HSE06 + spin-orbit coupling run on As for Si in plane 2 (site 2, with 2 Ge and 2 Si as neighbours) at a contact of amorphous Ti0.50(Si,Ge)0.50 on Si0.5Ge0.5, sample 12 finished: impurity segregation energy from the bulk = -0.82 eV, ΦBn shift = -0.661 eV
kinetic Monte Carlo on BEEF-vdW (VASP, hop ceiling: 3, runs: 64) run on oxygen on W(110), after 1.38 L of O2 at 300 K finished: coverage of adsorbed oxygen = 0.35 ML
r2SCAN (our DFT code, on a learned potential's structure, mesh ang: 32) run on (101̄1) grain boundary in Ru with O at interstitial sites 1 and 2 finished: ΔE_seg per defect = -1.87 eV, GB energy = -3.94 J m⁻²
r2SCAN (VASP, on a learned potential's structure, cutoff ev: 450, mesh ang: 32, semicore: True) run on Ru (112̄4) grain boundary with S at interstitial site 2 finished: ΔE_seg per defect = -1.97 eV, GB energy = 0.98 J m⁻²
kinetic Monte Carlo on BEEF-vdW (VASP) run on O-covered Os(0001) prepared by dosing 30 L of O₂ at 400 K finished: coverage of adsorbed oxygen = 0.65 ML
r2SCAN (VASP, four layers) run on O-covered Fe(110) under a strain of +0.5% finished: adsorption energy of oxygen at a coverage of 1/4 ML = -3.68 eV, work function change at 1/4 ML = 0.44 eV
PET-MAD (a learned potential) run on Ir Σ27(115) GB with P and H interstitials at sites 1 and 3 respectively finished: ΔE_seg per defect = -1.37 eV, GB energy = 0.35 J m⁻², GB expansion eGB = 0.695 Å
BEEF-vdW (VASP, free layers: 3, k points: 12, layers: 7) run on O/Rh/Ir/Rh(111) at +1% strain finished: adsorption energy of oxygen at a coverage of 1/4 ML = -1.85 eV, differential O adsorption energy from 1/4 to 1/2 ML = -1.41 eV
a tunnelling model on HSE06 + spin-orbit coupling run on substitutional tin impurity at the a-Ti₀.₃₃(Si,Ge)0.67-on-Si₀.₅Ge₀.₅ contact (sample 4, atomic plane 3, Si site 2, first shell of 1 Ge and 3 Si) finished: log10(contact resistivity in ohm-cm²) = -8.88
HSE06 hybrid DFT run on antimony migrating along the Se-Si(I)-O linkage with selenium replacing Si(0) at the interface between Si(110) and SiO₂ at a strain of -1.2% (model A, entry 27, Si-Si bond of 2.33 Å and Si-O-Si angle of 143°) finished: migration barrier = 4.09 eV
CCSD(T) at the basis limit run on reaction in which SiFCl inserts into the bond between H₃Si and GeH₃ finished: insertion barrier relative to separated reactants = 94.76 kJ mol⁻¹, reaction energy E_rxn = -130.60 kJ mol⁻¹, ET − ES of the attacking species = 267.97 kJ mol⁻¹
CCSD(T) at the basis limit run on AlH + H₃Si–Cl insertion reaction finished: well depth of the reactant complex = 14.32 kJ mol⁻¹, insertion barrier relative to separated reactants = 34.76 kJ mol⁻¹, reaction energy E_rxn = -188.80 kJ mol⁻¹
r2SCAN (VASP, on a learned potential's structure, cutoff ev: 450, mesh ang: 32, semicore: True) run on Rh Σ7(123) GB with interstitials H (site 1) and P (site 3) plus substitutional solutes H (expanded site) and S (compressed site) finished: ΔE_seg per defect = -0.79 eV
HSE06 (VASP, on relaxed structures, arrangements: 3) run on aluminum migrating along the O-Ge-O linkage with germanium in place of Si(IV) in glassy SiO₂ (model A, total charge +1, around site 76, Si-O-Si angles of 137° and 158°) finished: energy of formation relative to the atom in the silicon crystal and an identically charged host = -4.23 eV
r2SCAN meta-GGA run on a (10-11) grain boundary in Ru finished: GB expansion eGB = 0.0591 Å, specific GB resistivity γ = 0.286 fΩ m²
r2SCAN meta-GGA run on 2-fold supercell of the Σ9(221) cobalt grain boundary with sulfur in interstice 1 and oxygen substituted at the tight site finished: GB expansion eGB = 0.886 Å, specific GB resistivity γ = 1.295 fΩ m²
r2SCAN meta-GGA run on substitutional B on Ge site 5 in plane 1 of the Si₀.₅Ge₀.₅/amorphous Ti₀.₅₀(Si,Ge)0.50 interface (4 Ti and 2 Ge neighbors, wide sample 9) finished: dopant-induced volume change = -9.40 Å^3, energy change remaining after removal of the dopant = 0.00050 eV, unsigned residual change in volume following dopant removal = 0.098 Å^3
HSE06 + spin-orbit coupling run on substitutional P on Si site 1 (1 Ge and 3 Si neighbours) in plane 3 of the a-Ti₀.₅₀(Si,Ge)0.50/Si₀.₅Ge₀.₅ contact (wide sample 10) finished: impurity segregation energy from the bulk = -0.86 eV, ΦBn shift = -0.346 eV
r2SCAN (VASP, unrelaxed, k points: 3) run on sulfur dopant occupying the silicon position next to 3 Ge and 1 Si (site 1) within amorphous Ti₀.₅₀(Si,Ge)0.50 in contact with Si₀.₅Ge₀.₅ (wide sample 6) finished: impurity segregation energy from the bulk = -1.70 eV, ΦBn shift = -0.277 eV
a tunnelling model on HSE06 + spin-orbit coupling run on Ga for Si in plane 5 (site 2, with 4 Si as neighbours) at a contact of amorphous Ti0.50Si0.50 on Si, sample 1 finished: log10(contact resistivity in ohm-cm²) = -9.18
r2SCAN (VASP, unrelaxed, k points: 2, spin orbit: False) run on Sn_Si at the a-Mo₀.₃₃Si₀.₆₇/Si contact (plane 2, site 1, 4 Si neighbours, sample 2) finished: impurity segregation energy from the bulk = -0.07 eV, ΦBn shift = -0.022 eV
a tunnelling model on HSE06 + spin-orbit coupling run on P_Si at the a-Hf₀.₅₀Si₀.₅₀/Si contact (plane 5, site 1, 4 Si neighbours, sample 2) finished: log10(contact resistivity in ohm-cm²) = -9.49
LDA (Quantum ESPRESSO, on a learned potential's structure, mesh ang: 32) run on a (10-12) grain boundary in Ru with C in hole 1 finished: ΔE_seg per defect = -0.18 eV, GB energy = 0.93 J m⁻²
BEEF-vdW (VASP, free layers: 2, k points: 12, layers: 4) run on oxygen on Rh(111) at -2% strain finished: adsorption energy of oxygen at a coverage of 1/4 ML = -1.75 eV, wavenumber of the perpendicular mode of adsorbed O at 1/4 ML = 478 cm⁻¹